Sn<sub>4</sub>Sc<sub>3</sub>Si (space group P-6, no. 174) / PET-OMAD-S (machine-learned potential) (remark: doubtful: the cell and its end members may not have kept one structure) / ΔE<sub>mix</sub> vs. P-62m Sc<sub>3</sub>Si<sub>5</sub> and P-62m Sc<sub>3</sub>Sn<sub>5</sub> 27.11 meV atom⁻¹